At the PET-OMat-S (machine-learned potential) level, CoCu₅ (space group P4/mmm) (under uniaxial strain of +0.75% in the [001] direction) shows a min. optical phonon freq. at Γ (imag. as negative) of 84.37 cm-1.
According to r2SCAN meta-GGA, Sc₃N₂S (space group Immm) has a min. optical phonon freq. at Γ (imag. as negative) of 135.7 cm-1.
According to MACE-MPA-0 (machine-learned potential), Hf₂TiNi (space group P4mm) has a min. optical phonon freq. at Γ (imag. as negative) of 87.45 cm-1.
According to HSE06 hybrid DFT, MgIn₂GeN₄ (space group I-42m) ((100) plane strained biaxially by -1.5%, remaining dimensions unchanged) has a min. optical phonon freq. at Γ (imag. as negative) of 148.2 cm-1.
At the PET-OMat-S (machine-learned potential) level, Ca₂AuBi (space group Fm-3m) shows a min. optical phonon freq. at Γ (imag. as negative) of 39.88 cm-1.
At the rVV10 level, silver monoiodide (space group Cmme) shows a min. optical phonon freq. at Γ (imag. as negative) of -27.20 cm-1.
According to PET-OMat-S+D3(BJ) (machine-learned potential), Sc₂SbAsO₆ (space group R3m) ((10-10) plane strained biaxially by +1.6%, remaining dimensions unchanged) has a min. optical phonon freq. at Γ (imag. as negative) of 62.48 cm-1.
At the r2SCAN meta-GGA level, HfThCl₈ (space group I-4m2) (biaxially strained by +1% in the (110) plane) shows a min. optical phonon freq. at Γ (imag. as negative) of 35.70 cm-1, a one-third of the trace of the high-frequency dielectric tensor of 3.793 and a direction-averaged n(0) of 1.948.